We ran DFT (r2SCAN) on the (221) surface of VW3 (space group #225) and found that its work function is 4.27 eV.
When SrFe2Si2 (space group I4/mmm) is calculated with DFT (r2SCAN), the shear modulus is 58 GPa and the Young's modulus is 138 GPa.
We ran hybrid DFT (HSE06) on NaSr4B3N6 (space group Im-3m) and found that its computed band gap is 3.11 eV.
When SrIn2O4 (space group Pnma) is calculated with DFT (r2SCAN), the density is 6.81 g/cm³, the energy above competing phases is -65 meV/atom and the cohesive energy is 4.81 eV/atom.